Formula	Space group	Case	Theory	Remark	Ionization potential [eV]
ScSbSe2Te	-	neutral tellurium vacancy defect (Vac_Te) (next to 3 Sb) in a sheet, 30-atom host supercell	GGA-PBEsol	doubtful	4.83
monoclinic Cs5H4Br(100) surface	C2/m	13.2-Å-thick slab	BEEF-vdW	-	3.29
CuGa2AsSe2	Cmc21	(010) surface, 10.3 Å film	GGA-PBEsol	-	4.92
tetragonal lithium aluminum ditelluride (LiAlTe2)	I-42d	(110) face, 20.2-Å-thick slab	GGA-PBEsol	-	5.70
La2ZnIrO6	P21/c	(010) surface, 8.6 Å film	HSE12s	doubtful: this k-mesh is coarse for a metal	5.59
orthorhombic MgCdS2 (magnesium cadmium sulfide)	Pmmn	(010) face, 13.2-Å-thick slab	SCAN+rVV10	-	5.56
monoclinic gallium sesquisulfide (Ga2S3)	Cm	(010) face, 7.3-Å-thick slab	HSE06 hybrid DFT	doubtful: the cells may differ in a second way, such as a distortion that only some of them made, so their differences needn't come from the stated change	7.06
trigonal Na2SrO2 (sodium strontium oxide)	P-3m1	(11-20) face, 11.2-Å-thick slab	DFT-LDA	-	3.50
orthorhombic lead hexafluorozirconate (PbZrF6)	Cmme	(110) face, 15.6-Å-thick slab	vdW-DF-C09	-	8.40
AlP3	-	(10-11) film, about 10 Å thick	HISS	doubtful: this k-mesh is coarse for a metal	5.15
hexagonal SrCuAs (strontium copper arsenide)	P6_3/mmc	(11-20) face, 4.2-Å-thick slab	WC	-	3.20
InGa2As2Sb	Cm	(010) surface, 10.5 Å film	r2SCAN meta-GGA	-	5.03
K6O2Se	P-31m	(11-20) surface, 10.3 Å film	GGA-PBEsol	-	2.02
rhombohedral Li2RbSbBr6(11-20) surface	R-3	10.3-Å-thick slab	HISS+SOC	-	7.26
orthorhombic NpNaCO5(100) surface	Pmn2_1	12.2-Å-thick slab	HSEsol	-	3.83
monoclinic MgAgCl3 (magnesium silver chloride)	P2_1/m	(001) face, 17.7-Å-thick slab	GGA-PBEsol	-	6.44
orthorhombic CsCNSe(100) surface	Pnma	12.1-Å-thick slab	HSE06 hybrid DFT	-	5.99
HgTeSe2	-	substitutional antimony impurity at the selenium site (Sb_Se) in a sheet, 1 out of 24	r2SCAN meta-GGA	doubtful	5.64
monoclinic Cu2MgSiSe3Te(010) surface	Cm	4.1-Å-thick slab	PBEsol+U	-	5.50
rhombohedral Zn4BeS3Te2(11-20) surface	R3m	7.9-Å-thick slab	HSE06 hybrid DFT	-	5.87
monoclinic CuIrS2 (copper iridium sulfide)	C2/m	(001) face, 12.2-Å-thick slab	optB86b-vdW	-	5.08
monoclinic Bi3SbTe6(010) surface	P2_1/m	8.6-Å-thick slab	HSE06 hybrid DFT	-	5.19
tetragonal rubidium calcium trichloride (RbCaCl3)	P4/mbm	(100) face, 11.1-Å-thick slab	r²SCAN+D4	-	7.37
monoclinic RbVCl6 (rubidium vanadium chloride)	C2/m	(010) face, 17.2-Å-thick slab	TM	-	7.22
monoclinic Zn4MgSe4Te(010) surface	Cm	4.1-Å-thick slab	r2SCAN meta-GGA	-	6.06
intermetallic CaCo4Sn6	-	(001) surface slab, around 9 Å in thickness, indices relative to the ordered structure's axes, outermost Sn exchanged for Ge	DFT-LDA	-	4.86
monoclinic SnPbSSe(010) surface	Cm	6.3-Å-thick slab	DFT-LDA	-	4.74
monoclinic scandium orthoaluminate (ScAlO3)	P2_1/m	(010) face, 6.5-Å-thick slab	GGA-PBEsol	-	5.50
tetragonal CaCs2Cl2I2(100) surface	I4/mmm	10.8-Å-thick slab	PBEsol+D3(BJ)	-	5.15
cubic Cs2NaTiBr6 (cesium sodium titanium bromide)	Fm-3m	(110) face, 15.4-Å-thick slab	HSE06 hybrid DFT	-	6.06
beta-PtO2	Pnnm	(110) surface, 6.4 Å film	HSE06 hybrid DFT	-	7.57
orthorhombic CoVO4 (cobalt vanadium oxide)	Cmcm	(110) face, 13.5-Å-thick slab	r2SCAN meta-GGA	-	5.21